First-principles data

2H-aluminium phosphide, (11-20) surface plane, 15.5 Å film / rSCAN / VBM depth below vacuum 6.02 eV
AlIn5As6 (space group Cm), (010) surface, 19.1 Å film / DFT (PBE) / VBM depth below vacuum 4.89 eV
rhombohedral Sb2SeTe2 (space group R3m, No. 160), sheet, 2 layers / HSE06@PBE (remark: doubtful) / VBM depth below vacuum 5.33 eV
monoclinic ordered Hf0.5Ti0.5O2 (space group C2/m, No. 12), (1 0 0) surface plane, 12.1 Å film / DFT (PBEsol) / VBM depth below vacuum 7.24 eV